Simulation summary

Calculations on Ru₂Cu₅Al₅ in R3 ((0001) biaxial strain, ε = +2%) with PBE yield an out-of-plane strain ε⊥ for the (0001) orientation of -1.454 %. Calculations on MnP-type nickel monosilicide in Pnma ((001) biaxial strain, ε = -0.8%) with PBEsol yield a DOS within ~0.2 eV of EF of 0.271 states/eV per atom, an energy relative to the unstrained structure of 1.604 meV/atom and an avg. in-plane stress (+ = tension) of -2.626 GPa. Calculations on Al4HfC4 in P-3m1 with PBE yield a ΔHf of -0.32 eV atom⁻¹. Calculations on Sn₂S₃Se in Ima2 ((001) biaxial strain, ε = +0.5%) with PBE yield an atomic volume of 25.4 Å³/atom. Calculations on HfNiGe in F4̄3m (keeping the HfNiSn lattice) with WC yield a net magnetic moment μ of 0.00 μ_B/atom. With PBE, we obtain for Zr₃Te₂S in R32 ((0001) biaxial strain, ε = +0.8%) an energy relative to the unstrained structure of 1.053 meV/atom and an avg. in-plane stress (+ = tension) of 1.161 GPa. Calculations on manganese monotelluride in Cmc2₁ with PBEsol yield a Debye characteristic temperature from elastic data of 143.0 K. Measurements on MnTe (hexagonal, P63/mmc) find a Debye temperature of 160 K. With PBEsol, we obtain for InGa₄ScN₆ in P3m1 a ΔHf of -0.65 eV atom⁻¹.